Calculated properties

| Formula | Symmetry | Case | Method | Remark | Result |
|---|---|---|---|---|---|
| alpha-aluminium oxide | - | Ge replacing Al complexed with Mg replacing Al, charge +1, spin 1/2, about C1 symmetry, nucleus: O with 4 Al at 1.86 to 1.97 Å, 2.45 Å from the atom with the most spin | HSE | HSE06, which gave the structure, may spread the hole too far | isotropic ¹⁷O hyperfine coupling a -9.13 MHz; axial ¹⁷O hyperfine coupling b (A∥ = a + 2b) -13.7 MHz; quadrupole coupling eQVzz/h of ¹⁷O 2.58 MHz; field-gradient asymmetry η 0.53; net spin on the atom (in its Voronoi cell) 0.076 electrons; net s spin on the atom (in its PAW sphere) 0.002 electrons |
| monoclinic hafnium dioxide | P21/c, #14 | In replacing Hf complexed with N replacing O, charge +1, spin 1/2, on the O site with 3 Hf at a mean 2.08 Å, about C1 symmetry, nucleus: O with 1 N at 1.39 Å and 3 Hf at 2.24 to 2.29 Å, 1.39 Å from the atom with the most spin | PBEsol on HSE06 geometries | - | isotropic ¹⁷O hyperfine coupling a -6.50 MHz; axial ¹⁷O hyperfine coupling b (A∥ = a + 2b) -22.1 MHz; quadrupole coupling eQVzz/h of ¹⁷O -10.6 MHz; net spin on the atom (in its Voronoi cell) 0.127 electrons |
| m-zirconium oxide | - | Te replacing O, charge +1, spin 1/2, on the O site with 3 Zr at a mean 2.09 Å, about C1 symmetry, nucleus: O with 3 Zr at 2.05 to 2.31 Å, 2.64 Å from the atom with the most spin | HSE | this charge is never the stable one | isotropic ¹⁷O hyperfine coupling a -21.1 MHz; axial ¹⁷O hyperfine coupling b (A∥ = a + 2b) -14.8 MHz; quadrupole coupling eQVzz/h of ¹⁷O -0.62 MHz; field-gradient asymmetry η 0.40; net spin on the atom (in its Voronoi cell) 0.094 electrons; net s spin on the atom (in its PAW sphere) 0.003 electrons |
| MgO | Fm-3m | Cu on Mg's site, charge 0, spin 1/2, about D4h symmetry, nucleus: O with 5 Mg at 2.06 to 2.10 Å and 1 Cu at 2.16 Å, 2.16 Å from the atom with the most spin, mean of 4 alike | r2SCAN on HSE06 geometries | in a test radical the isotropic part was over 25% off the all-electron value | isotropic ¹⁷O hyperfine coupling a -10.3 MHz; axial ¹⁷O hyperfine coupling b (A∥ = a + 2b) -5.57 MHz |
| hafnium orthosilicate | I41/amd, #141 | Ti replacing Hf complexed with a missing Hf atom, charge -1, spin 1/2, about C1 symmetry, nucleus: O with 1 Si at 1.69 Å and 1 Hf at 2.36 Å, with the most spin | r2SCAN on HSE06 geometries | this charge is never the stable one; in a test radical the isotropic part was over 25% off the all-electron value | isotropic ¹⁷O hyperfine coupling a -89.2 MHz; axial ¹⁷O hyperfine coupling b (A∥ = a + 2b) -118 MHz |
| argutite (germanium oxide) | - | Ga replacing Ge complexed with a missing O atom, charge 0, spin 1/2, about Cs symmetry, nucleus: O with 3 Ge at 1.86 to 1.91 Å, 1.91 Å from the atom with the most spin | PBEsol on HSE06 geometries | this charge is never the stable one | isotropic ¹⁷O hyperfine coupling a -47.5 MHz; axial ¹⁷O hyperfine coupling b (A∥ = a + 2b) -6.94 MHz; quadrupole coupling eQVzz/h of ¹⁷O 7.89 MHz; net spin on the atom (in its Voronoi cell) 0.048 electrons |
| monoclinic gallia | - | N replacing O complexed with Zn replacing Ga, charge +3, spin 1/2, on the Ga site with 4 O at a mean 1.84 Å and the O site with 3 Ga at a mean 1.91 Å, about Cs symmetry, nucleus: O with 1 Zn at 1.92 Å and 3 Ga at 1.94 to 2.00 Å, 2.6 Å from the atom with the most spin | HSE | - | isotropic ¹⁷O hyperfine coupling a -1.97 MHz; axial ¹⁷O hyperfine coupling b (A∥ = a + 2b) -4.15 MHz; quadrupole coupling eQVzz/h of ¹⁷O -1.58 MHz; field-gradient asymmetry η 0.51; net spin on the atom (in its Voronoi cell) 0.022 electrons; net p spin on the atom (in its PAW sphere) 0.019 electrons |
| quartz (silicon dioxide) | P3221, #154 | S replacing O complexed with S replacing O, charge +1, spin 1/2, about C2 symmetry, nucleus: O with 2 Si at 1.60 to 1.63 Å, 3.06 Å from the atom with the most spin, mean of 2 alike | PBEsol on HSE06 geometries | - | isotropic ¹⁷O hyperfine coupling a -2.42 MHz; axial ¹⁷O hyperfine coupling b (A∥ = a + 2b) -1.29 MHz; quadrupole coupling eQVzz/h of ¹⁷O -4.90 MHz; net spin on the atom (in its Voronoi cell) 0.009 electrons |
| cubic Y2O3 | Ia-3 | F on O's site next to F on O's site, charge +1, spin 1/2, about C1 symmetry, nucleus: O with 4 Y at 2.21 to 2.30 Å, 4.66 Å from the atom with the most spin | DD-PBE0 on HSE06 geometries | this charge is never the stable one | isotropic ¹⁷O hyperfine coupling a -14.9 MHz; axial ¹⁷O hyperfine coupling b (A∥ = a + 2b) -3.61 MHz; net spin on the atom (in its Voronoi cell) 0.070 electrons |
| HZO | Pc, #7 | Y replacing Zr complexed with a missing O atom, polar orthorhombic phase, Hf and Zr in alternate (001) planes, charge 0, spin 1/2, on the O site with 1 Hf and 2 Zr at a mean 2.11 Å, about C1 symmetry, nucleus: O with 2 Zr at 2.10 to 2.36 Å and 2 Hf at 2.17 to 2.20 Å, 2.2 Å from the atom with the most spin | r2SCAN on HSE06 geometries | in a test radical the isotropic part was over 25% off the all-electron value | isotropic ¹⁷O hyperfine coupling a -15.8 MHz; axial ¹⁷O hyperfine coupling b (A∥ = a + 2b) -5.06 MHz |
| ZrSiO4 | I41/amd | N on O's site, charge +3, spin 1, about C1 symmetry, nucleus: O with 1 Si at 1.63 Å and 2 Zr at 2.12 to 2.35 Å, 2.7 Å from the atom with the most spin | PBEsol on HSE06 geometries | this charge is never the stable one; a lower, rearranged state exists | isotropic ¹⁷O hyperfine coupling a -4.12 MHz; axial ¹⁷O hyperfine coupling b (A∥ = a + 2b) -2.60 MHz; quadrupole coupling eQVzz/h of ¹⁷O -2.64 MHz; net spin on the atom (in its Voronoi cell) 0.031 electrons |
| anatase TiO2 | I41/amd | Cr on Ti's site, charge +2, spin 1, about Cs symmetry, nucleus: O with 1 Cr at 2.01 Å and 2 Ti at 2.13 to 2.24 Å, 2.01 Å from the atom with the most spin | HSE | a lower, rearranged state exists; the ground state is unsure | isotropic ¹⁷O hyperfine coupling a -26.6 MHz; axial ¹⁷O hyperfine coupling b (A∥ = a + 2b) -65.0 MHz; quadrupole coupling eQVzz/h of ¹⁷O -13.5 MHz; field-gradient asymmetry η 0.39; net spin on the atom (in its Voronoi cell) 0.879 electrons; net s spin on the atom (in its PAW sphere) 0.013 electrons |
| wurtzite aluminum nitride | - | O replacing N complexed with Y replacing Al, charge 0, spin 1/2, about C1 symmetry, nucleus: O with 3 Al at 1.83 to 2.01 Å and 1 Y at 2.22 Å, part of the defect, 2.01 Å from the atom with the most spin | r2SCAN on HSE06 geometries | this charge is never the stable one; in a test radical the isotropic part was over 25% off the all-electron value | isotropic ¹⁷O hyperfine coupling a -91.9 MHz; axial ¹⁷O hyperfine coupling b (A∥ = a + 2b) -8.00 MHz |
| hexagonal lanthanum(III) oxide | - | Ge replacing La, charge 0, spin 1/2, about C3v symmetry, nucleus: O with 1 Ge at 1.93 Å and 3 La at 2.51 to 2.56 Å, 1.93 Å from the atom with the most spin, mean of 3 alike | PBEsol on HSE06 geometries | this charge is never the stable one | isotropic ¹⁷O hyperfine coupling a -89.6 MHz; axial ¹⁷O hyperfine coupling b (A∥ = a + 2b) -18.3 MHz; quadrupole coupling eQVzz/h of ¹⁷O -4.47 MHz; net spin on the atom (in its Voronoi cell) 0.136 electrons |